compound, system, theory, remark, ²H quadrupole coupling C_Q (eQV_zz/h) [MHz], ηQ
low-density non-crystalline InGaZnO4 (mass density 4.75 g/cm³), "H atom (of a hydroxyl; nearest O at 0.970 and 2.47 Å; its O has Ga at 2.07 Å (which has 5 O), Zn at 2.15 Å (4 O), In at 2.46 Å (5 O)) at interstitial H (charge -1; as a hydroxyl; nearest metals Ga at 2.4 Å, Zn at 2.6 Å, In at 2.8 Å, Zn at 3.3 Å and Zn at 3.4 Å)", r²SCAN, "such values missed their lab check, which had only other elements; a learned potential made the glass; metals trap two of the electrons, and in HSE06 such forms are almost never as stable as charge +1; includes a lasting rearrangement of the glass", 0.292, 0.03